Simulation summary

According to rev-vdW-DF2, the elementary step NH3* + O* → NH2* + OH* on Ru(10-11) (remark: this method missed its lab check) has an energy barrier measured from the isolated adsorbed reactants of 0.96 eV.
According to optB88-vdW//rev-vdW-DF2, the elementary step CCHCHCHC* + O* → CCHCHCC* + OH* on Mo(110) (remark: the same calculation in rev-vdW-DF2 missed its lab check) has an energy barrier measured from the isolated adsorbed reactants of 1.82 eV.
According to RPBE//rev-vdW-DF2, the reaction Ir(acac)3* + O* → Ir(acac)2* + CH3C(O)2CHC(CH3)O* on Ir(211) (acac: acetylacetonate) (remark: the path may rise further; only an estimate, as no saddle converged; further bonds break past the saddle) has an energy barrier measured from the isolated adsorbed reactants of 2.76 eV.
According to rev-vdW-DF2, the elementary step N2H4* + Cl* → NH2NH* + HCl* on Rh(111) (remark: this method missed its lab check) has an energy barrier measured from the isolated adsorbed reactants of 1.49 eV.